Formula  Symmetry  Case  Theory  Result
Al3B5N8  Imm2  at 1.5 GPa  rev-vdW-DF2  calculated Eg 2.31 eV
Li4Au2CdSn  R3m  -  GGA-PBEsol  enthalpy of formation -0.49 eV per atom
Hf2CrN3  I4/mmm  -  TPSS  total magnetic moment per atom 0.41 μ_B/atom
Al₆Cu₂Pt  P3̄m1, no. 164  -  PET-OMat-S (machine-learned potential)  Voigt–Reuss–Hill shear modulus 39.86 GPa; Hill Young's modulus EH 105.8 GPa; elastic stiffness constant C11 154.7 GPa; elastic stiffness constant C12 74.10 GPa; elastic stiffness constant C13 71.89 GPa; elastic stiffness constant C33 173.0 GPa
η2-AlCu  C2/m  started as P-1  DFT-LDA  near-Fermi-level density of states (DOS, window half-width ≈ 0.2 eV) 0.205 states/eV per atom; relative energy E_rel (reference: C2/m structure) -0.88 meV per atom
HfNi₂Sn₂Zr  R3m, no. 160  uniaxially strained by +2% along [0001], zero transverse strain  DFT-LDA  calculated Eg 0.40 eV
As₄GeRb₂Zn₃  C222, no. 21  biaxially strained by +2% in the (001) plane, cell otherwise fixed  GGA-PBEsol  strain-induced change in total energy 3.277 meV per atom; average in-plane normal stress (+ tensile, − compressive) 1.182 GPa
GeZn₅  R32, no. 155  -  GGA-PBE  enthalpy of formation 0.10 eV per atom